amorphous ternary oxide containing indium and zinc in a mole ratio of 5 to 1, In atom (neighbours O at 2.10, 2.11, 2.16, 2.25 and 2.31 Å; H at 2.02 Å; nearest metal In at 3.23 Å; 2.02 Å from the defect) at an O vacancy holding one H (charge +1; as H on metal; the missing O was bonded to 4 In; nearest metals In at 2.1 Å, In at 2.2 Å, In at 2.2 Å, In at 2.4 Å and In at 3.8 Å)
functional: r2SCAN ΔSCF
remark: not checked against measurements; a learned potential made the glass; includes a lasting rearrangement of the glass; without the cell's charged background, about 0.2 eV higher per unit of positive charge
In 3d XPS binding energy shift vs. the mean over In atoms in the defect-free film: -0.01 eV